DFT results

| compound | space group | case | functional | remark | result |
|---|---|---|---|---|---|
| Hg4 S2 Se1 Sn4 Te5 | P2/m, no. 10 | - | DFT (r2SCAN) | - | E_f -0.15 eV per atom |
| Ba1 O1 Sb2 Sr2 Zn1 | I4mm, no. 107 | - | hybrid DFT (HSE06) | - | density of states within about 0.2 eV of the Fermi energy 0.247 states/eV per atom |
| Cd1 Hg3 In4 La4 Mg4 | P-43m, no. 215 | - | DFT (r2SCAN) | - | volume 26.2 Å³ per atom |
| LuAgSe2 | P-421m | - | PET-OMat-S+D3(BJ) (machine-learned potential) | - | volume 22.5 Å³ per atom |
| Cd2 S2 Se1 Zn1 | Imm2, no. 44 | - | vdW-DF | - | directionally averaged hole effective mass (harmonic mean) 0.297 m_e |
| Cs2RbAgF6 | Fm-3m | - | SevenNet-0 (machine-learned potential) | doubtful: the cell is unstable against strain in DFT | bulk modulus B 27 GPa |
| Ba2CoPtN | P4/mmm | at 2 GPa | HISS | - | volume 22.7 Å³ per atom |
| CdZn2Se2Te | P3m1 | on the lattice of MgZn2Se2Te | TASK | - | directionally averaged hole effective mass (harmonic mean) 0.402 m_e |